Calculations on K4BrClI2 [P2_1/m, No. 11] ((2,2) superlattice) with PET-OMAD-S+D3(BJ) (machine-learned potential) yield a shear modulus (Hill average) of 7.87 GPa and a Young's modulus (Hill average) of 20.43 GPa. With PET-OMat-S (machine-learned potential), we obtain for FeRuCo3Ni3 [P-4m2] (1 + 1 superlattice) a shear modulus (Hill average) of 87.27 GPa, a Young's modulus (Hill average) of 224.7 GPa, an elastic constant C11 of 236.1 GPa, an elastic constant C12 of 139.7 GPa, an elastic constant C13 of 146.7 GPa and an elastic constant C33 of 248.2 GPa. Calculations on CuAuAgIn [P4/mmm, No. 123] ((1,1) superlattice) with PET-MAD-S 1.6 (machine-learned potential) yield a shear modulus (Hill average) of 19.41 GPa and a Young's modulus (Hill average) of 54.55 GPa. With PBEsol, we obtain for In3PAs2 [Imm2, No. 44] (remark: doubtful) a shear modulus (Hill average) of 27.22 GPa, a Young's modulus (Hill average) of 70.79 GPa, a Poisson's ratio (Hill average) of 0.300, a Vickers hardness (empirical estimate) of 4.110 GPa, a longitudinal speed of sound in a polycrystal of 4.229 km/s and a transverse speed of sound in a polycrystal of 2.259 km/s. Calculations on La2Pt4AlGeSi2 [P2_1/m, No. 11] ((2,2) superlattice) with MACE-MPA-0 (machine-learned potential) yield a shear modulus (Hill average) of 32.77 GPa and a Young's modulus (Hill average) of 89.65 GPa.